Computed values

Task: estimate the scalar-relativistic r2SCAN result for the Be + Se system (two neutral atoms in free space) (lowest electronic state found, unrestricted calculation).
Answer: expectation value of S² at a separation of 0.1 Å 2.00, expectation value of S² at a separation of 0.125 Å 0.35, expectation value of S² at a separation of 0.15 Å 0.00, expectation value of S² at a separation of 0.2 Å 0.00, expectation value of S² at a separation of 0.25 Å 0.00 and expectation value of S² at a separation of 0.3 Å 0.00

Task: estimate the scalar-relativistic r2SCAN result for an isolated pair of neutral Be and Sc atoms (lowest electronic state found, spin-unrestricted).
Answer: expectation value of S² at a separation of 0.7 Å 0.76, expectation value of S² at a separation of 0.8 Å 0.76, expectation value of S² at a separation of 0.9 Å 0.76, expectation value of S² at a separation of 1 Å 0.76, expectation value of S² at a separation of 1.1 Å 0.76 and expectation value of S² at a separation of 1.2 Å 0.77